We ran SevenNet-l3i5 (machine-learned potential) on SrSnHf2O6 (P4/mmm) and found that its lowest optical phonon frequency at Γ (imaginary shown as negative) is -135.0 1/cm.

When Ta2TiC3 (P-3m1) is calculated with DFT-PBE, the heat of formation is -0.8 eV atom⁻¹.